DFT results

[r2SCAN+rVV10] RbScGa2Cl6 (space group R3): E_above_hull = 143 meV atom⁻¹, E_coh per atom = 3.65 eV atom⁻¹, volumetric mass density = 2.72 g/cm3